## hydroxylated monoclinic ZrO2 (-111) facet with 4.5 μ-OH groups per nm², Zr atom (in C9H17N2Zr; bonded to 2 N and 5 C, and to 2 O of the surface) of the adsorbed product of the step O-H* + ZrCp(NMe2)3 → O-Zr(C5H5)(NMe2)2* + HNMe2, coverage 0.75 per nm²
PBEsol ΔSCF on r²SCAN+rVV10 geometries results
remark: its lab check passed, but had no case like this; the product may have lower forms; less sure for a transition metal in a compound
E_B(Zr 3d5/2) − E_B(substrate Zr 3d5/2): -0.37 eV